Simulation summary

## PuOF<sub>2</sub> [C2/c, monoclinic]
HSE results
calculated band gap: 2.77 eV

## Ag2SiF7 [C2/c]
HSE results
calculated band gap: 1.34 eV

## NH<sub>4</sub>NiWSe<sub>4</sub> [P1, triclinic]
HSE results
calculated band gap: 1.68 eV

## CaSn<sub>3</sub>(P<sub>2</sub>O<sub>7</sub>)<sub>2</sub> [P2<sub>1</sub>/c, monoclinic]
HSE results
calculated band gap: 3.09 eV

## NaPb [I4<sub>1</sub>/acd, tetragonal]
r²SCAN results
calculated band gap: 0.29 eV

## PON [P32]
HSE results
calculated band gap: 7.17 eV

## CuC<sub>8</sub>H<sub>16</sub>S<sub>4</sub>I [I4, tetragonal]
r2SCAN+rVV10 results
calculated band gap: 2.61 eV

## Ag5Mn2F12 [C2/m]
HSE results
calculated band gap: 1.75 eV

## NaHgGaF<sub>6</sub> [P-31c, trigonal]
HSE results
calculated band gap: 5.00 eV

## Ba<sub>2</sub>CuTaS<sub>6</sub> [P-3m1, trigonal]
HSE results
calculated band gap: 0.34 eV

## C16H20O [P21]
HSE results
calculated band gap: 4.95 eV

## Y6MgAg5 [Immm]
r²SCAN results
calculated band gap: 0.00 eV